First-principles data

## ZnNiO2 in No. 166, temperature: 300
Boltzmann equation in r2SCAN+U results
remark: without scattering by spins
mean lattice thermal conductivity at 300 K by the Boltzmann equation in r2SCAN+U: 12.11 W/(m K)
lattice thermal conductivity in its worst direction at 300 K by the Boltzmann equation in r2SCAN+U: 12.09 W/(m K)
ratio of the best direction's lattice thermal conductivity to the worst's at 300 K by the Boltzmann equation in r2SCAN+U: 1.00